Compound, Symmetry, Functional, Formation energy per atom [eV atom⁻¹]
NbPtAl, F-43m, r2SCAN, -0.8